Crystal, Symmetry, Case, Method, Remark, Result, measured
ZnTiO3, P1, -, r2SCANh, -, calculated least direct gap 3.95 eV; density 5.24 g/cm³, "ZnTiO3 (R-3): band gap 3.1 eV, density 5.12 g/cm³ (298 K)"
HfTa₇Ge₈As₇Se, Pm, -, "r2SCAN, with independent particles", -, film's extinction coefficient k at 365 nm 2.65; film's refractive index n at 365 nm 3.94, -
Bi2MoTe2, R-3m, (0001) surface, r2SCAN+rVV10, -, surface energy 0.3 J/m², -
Bi₂Hg₄TaF₁₂, P1, -, "a learned potential, on a structure that the potential relaxed and DFT didn't", -, "volume by a learned potential, on a structure that it relaxed and DFT didn't 19.00 Å³ per atom; formation energy by a learned potential, on a structure that it relaxed and DFT didn't -2.162 eV per atom; energy above rivals by a learned potential, on a structure that it relaxed and DFT didn't 52 meV per atom", -
NF3, P213, -, HSE06, -, calculated least direct gap 8.94 eV, -
Mn2TiSi, Fm-3m, -, "r2SCAN, at 300 K with vibrations", -, volume at 300 K with vibrations by r2SCAN 12.03 Å³ per atom, -
Cs4Cu2Cd5S8, C2, -, r2SCAN, -, volume 27 Å³ per atom, -
As₂TeS₂, P2₁/c, -, r2SCAN+rVV10, -, volume 26 Å³ per atom, -
WTeSe, P63mc, -, "r2SCAN+rVV10 with the gap of HSE06, with independent particles", -, film's extinction coefficient k at 365 nm 1.89; film's refractive index n at 365 nm 3.91, -
BNTe₃, P321, -, r2SCAN+rVV10, -, volume 25 Å³ per atom, -
Zr(SeO3)2, P21, -, r2SCAN+rVV10, -, volume 15 Å³ per atom, -
ThSn₂N, P4/nmm, -, "r2SCAN+rVV10, harmonic", -, "lowest optical phonon at Γ (negative if imaginary) by r2SCAN 24 cm⁻¹; highest phonon at Γ without the LO shift by r2SCAN 496 cm⁻¹; lowest phonon among the waves that double the cell (negative if imaginary) by r2SCAN 15 cm⁻¹; most imaginary phonon (negative, or 0 if there is none) by r2SCAN 0 cm⁻¹; top of the phonon spectrum by r2SCAN 616 cm⁻¹; mean phonon frequency by r2SCAN 185 cm⁻¹", -
VO(SO₄), P4, -, r2SCAN+U, -, shear modulus 51 GPa; Young's modulus 118 GPa, -
HfTaZnGa₄Ge, P2, (010) face, r2SCAN, perhaps lowered by a distortion, surface energy 1.3 J/m², -
Cu2MgGeTe4, I-42m, -, Boltzmann equation in r2SCAN+rVV10, -, "share of the lattice thermal conductivity that is tunnelling between modes at 300 K by the Boltzmann equation in r2SCAN 1.23 %; ratio of the best direction's lattice thermal conductivity to the worst's at 300 K by the Boltzmann equation in r2SCAN 1.28; lattice thermal conductivity in its worst direction at 300 K by the Boltzmann equation in r2SCAN 5.22 W/(m K); mean width of the phonons, as a share of their frequency, at 300 K by the Boltzmann equation in r2SCAN 1.33 %; mean lattice thermal conductivity at 300 K by the Boltzmann equation in r2SCAN 6.19 W/(m K)", -
Ho₃N₂, P3̄m1, -, r2SCAN+D4, -, formation energy -1.6 eV per atom, -